PBEsol on HSE06 geometries run on GeO2-on-germanium system with (110) substrate orientation, model's only Ge atom bonded to three O and one H in the amorphous GeO2 in a stack (remark: atoms' shifts narrowly missed their lab check; one small model of the interface; includes this model's interface dipole) finished: initial-state Ge 2p binding-energy shift (relative to the mean line inside the Ge) = -0.25 eV